{"compound": "underdense amorphous InGaZnO₄ of density 5.53 g/cm³", "system": "O atom (bonded to 1 In, 1 Ga and 1 Zn at 1.89 to 2.10 Å), defect-free, quenched sample 2", "method": "r²SCAN with semicore states", "remark": "such values missed their lab check; a learned potential made the glass; the sign means little, as η is near 1", "quadrupole coupling C_Q of ¹⁷O [MHz]": 3.76}